DFT results

Within DFT-LDA, Mg3ZnO4 (Pm-3m) (+2% biaxial strain in the (001) plane) is found to have a strain-induced change in total energy of 8.201 meV atom⁻¹ and an average in-plane stress (tensile positive) of 6.672 GPa.
VP (vanadium phosphide) (No. 63) was studied in TM, where its mean density of states in a window of roughly ±0.2 eV centred on EF equals 0.618 states/eV per atom and its average Fermi velocity equals 2.943 10⁵ m/s.
Within r²SCAN, ordered W₀.₅Mo₀.₅Rh (No. 25) (remark: doubtful) is found to have an average Fermi velocity of 5.196 10⁵ m/s.
VSSe (P3m1) (on the lattice of HfSSe) was studied in MS-B86bl, where its total magnetic moment per atom equals 0.36 Bohr magnetons per atom.
Within r2SCAN+D3(BJ), In₄AuSb₅ (No. 82) is found to have an atomic volume of 33.2 A^3/atom.
Within DFT-LDA, ordered BaSe₀.₅Te₀.₅ (No. 123) is found to have an atomic volume of 37.6 A^3/atom.
Within HSE, OsGa₂ (No. 139) (keeping the OsAl₂ lattice) is found to have a theoretical band gap of 0.51 eV.
Mg₂BeCdS₄ (No. 160) was studied in r²SCAN, where its electron effective mass equals 0.37 m0.